Calculated properties

When a surface Ru atom (bonded to 9 Ru, and to I of the adsorbate; level with the adsorbate-free surface's top heavy atom; one of 5 alike) beside reacted SiH2I2 (split into Si (on Ru), 2 × H (on Ru) and 2 × I (on Ru)) on pristine Ru(0001) (coverage 0.99 per nm²) is calculated with r2SCAN+rVV10 (remark: other products may be lower), the shortest Ru–Ru bond length is 2.57 angstrom, the Ru-Ru bond length (max) is 2.73 angstrom and the substrate–adsorbate bond distance d(Ru–I) is 2.72 angstrom.